[DFT (r2SCAN)] Cd2HgTe3 (Cc): average volume per atom = 35.4 Å3/atom
[DFT (PBEsol)] La2PtCuGe4 (Amm2): average volume per atom = 20.1 Å3/atom
[DFT (PBEsol)] ZnAl2SeTe3 (P1): average volume per atom = 28.4 Å3/atom
[PET-OMAD-S (machine-learned potential)] CaY2Zn2 (P4/mbm): average volume per atom = 24.8 Å3/atom
[SevenNet-l3i5 (machine-learned potential)] Fe8CoRhPt2 (C2/m): average volume per atom = 12.6 Å3/atom
[DFT (r2SCAN)] SnGeC5Si (I-4): average volume per atom = 10.7 Å3/atom
[rVV10] Ta3CSe3 (R-3): average volume per atom = 19.0 Å3/atom
[MACE-MPA-0 (machine-learned potential)] LuNbO4 (C2/m): average volume per atom = 15.3 Å3/atom
[DFT (r2SCAN)] La8PdSn2 (C2/m) (remark: doubtful: it relaxed to a cell whose proportions differ from the given one's by over 8%): average volume per atom = 32.7 Å3/atom
[SevenNet-0 (machine-learned potential)] Hf5Pd (P2/m) (remark: doubtful: it relaxed to a cell whose proportions differ from the given one's by over 8%): average volume per atom = 21.0 Å3/atom
[MACE-MPA-0 (machine-learned potential)] Rb2NaAs (P63/mmc): average volume per atom = 37.3 Å3/atom
[DFT (r2SCAN)] ZrZnGa2 (P4/mmm): average volume per atom = 16.5 Å3/atom
[r2SCAN+SOC] FrAgSnCl5F (P1): average volume per atom = 31.6 Å3/atom
[r2SCAN+D4] Cu2ZnCdGa2S6 (P1): average volume per atom = 19.5 Å3/atom
[DFT (PBEsol)] NbW2Cu2Al4 (C2/m): average volume per atom = 14.5 Å3/atom
[DFT (r2SCAN)] Hf2NiP (P21/m): average volume per atom = 16.1 Å3/atom